Computed values

compound, system, theory, remark, transition-state energy referenced to the vapour-phase reactant [eV]
"*RhH(PF3)4 → *Rh(PF3)4 + *H on CO*-precovered Rh(111), 5.7 CO* nm⁻²", lateral cell area: 1.57 nm², rev-vdW-DF2, this method missed its lab check on clean surfaces' barriers; any barrier to entering the layer is left out, -0.87
"*H2O → *OH + *H on CH2CHCH2*-precovered Ru(0001), 2.9 CH2CHCH2* nm⁻²", lateral cell area: 1.02 nm², r2SCAN+rVV10//rev-vdW-DF2, the same calculation in rev-vdW-DF2 missed its lab check on clean surfaces' barriers; any barrier to entering the layer is left out, 0.04
dissociation of adsorbed O2 into 2 O adatoms on Ir(211) at a Cp coverage of 1.6 nm⁻², lateral cell area: 1.82 nm², rev-vdW-DF2, this method missed its lab check on clean surfaces' barriers; any barrier to entering the layer is left out, -2.60
decomposition of surface-bound N2H4 to surface-bound NH2NH and H on Mo(321) with 7.2 coadsorbed Cl atoms per nm², lateral cell area: 1.11 nm², rev-vdW-DF2, this method missed its lab check on clean surfaces' barriers; any barrier to entering the layer is left out, -1.15
reaction Cu(P(CH3)3)(acac)* → Cu(CH3C(O)CHC(CH2)O)(P(CH3)3)* + H* on Al-terminated θ-CuAl2(001) precovered with 5.5 C2H5 per nm², "1.83 nm² cell, acac: acetylacetonate", r2SCAN+rVV10//rev-vdW-DF2, "the same calculation in rev-vdW-DF2 missed its lab check on clean surfaces' barriers; the surface itself rearranges; the layer rearranges into a higher form than its reference, and a lower one may exist", 0.22